With r²SCAN, we obtain for cubic Mg16Al13 [I-43m] an E_form of 0.0 eV/atom.
Calculations on rhombohedral Tm3YS6 [R3] with r²SCAN yield an E_form of -2.4 eV/atom.
With r2SCAN+rVV10, we obtain for cubic Sc5Se6S2 [P4332] an E_form of -1.9 eV/atom.
With r2SCAN+rVV10, we obtain for LaSb3S6 [P21/m] an E_form of -0.9 eV/atom.